Computed values

Compound  Symmetry  Case  Theory  Remark  Electron effective mass [electron masses]
ordered W0.5Mo0.5O3  P21  uniaxial strain ε = +0.75% along [100]  DFT-r2SCAN  doubtful: the cells may differ in a second way, such as a distortion that only some of them made, so their differences needn't come from the stated change  0.54
Zn7MgS6Se2  P3m1  (0001) plane strained biaxially by +1.5%  r2SCAN+rVV10  -  0.18
Li3NO4  Pnma  -  mBJ  -  1.80
Zr2SnSiO8  Cmm2  -  r2SCAN+rVV10  -  1.86
GeBiInS4  -  2D form  DFT-PBE  -  0.19
NbScP2I2  Pm  -  vdW-DF-C09  -  1.33
PAsO4  Pnma  -2.4% biaxial strain in (001), no Poisson relaxation  PBE+rVV10L  -  1.08
TaNbO5  Pm  -1% uniaxial strain along [001]  DFT-PBEsol  doubtful  0.59
VAlO4  Cmmm  -  rSCAN  -  0.94
Ga3Al3NAs5  Pmm2  +0.8% biaxial strain in the (001) plane  optB88-vdW  -  0.19
cubic perovskite PbCsF3  -  -  PW91  -  0.45
AlRbPBr  Cc  (100) plane strained biaxially by +0.5%  vdW-DF-C09  doubtful  0.28
SnSi11  Cm  -  GFN1-xTB (tight binding)  doubtful: the gap is so narrow that the bands may be inverted  0.49
AsSbSe2Te  R3m  -  GLLB-SC  doubtful: the k-points may have missed a band edge, or a crossing of bands  0.20
AlIn6P7  I-4m2  +4.5% biaxial strain in (001), no Poisson relaxation  DFT (LDA)  -  0.04
RuO4  C2/c  (100) plane strained biaxially by +0.75%  r2SCAN+D3(BJ)  -  2.39
ordered Ge0.5Si0.5S2  I-4  -  DFT (LDA)  -  0.62
GaB4As5  Cm  -  DFT-r2SCAN  -  0.29
MgZn6Se7  R3m  +1.6% biaxial strain in the (0001) plane  PBE+D3(BJ)  -  0.10
ordered Ga1.5Al0.5O3  Cm  -1.5% biaxial strain in (010), no Poisson relaxation  DFT-PBEsol  -  0.28
TaPb2BiO6  Fm-3m  -  DFT-PBEsol  -  0.32
ordered Cd0.2Zn0.8Te  I-4m2  -  DFT-PBE  -  0.07
SnTiCa2O6  P4/mmm  -  SCAN  doubtful  0.69
Cd2Sn2GeO8  C2/m  -  TPSS  -  0.20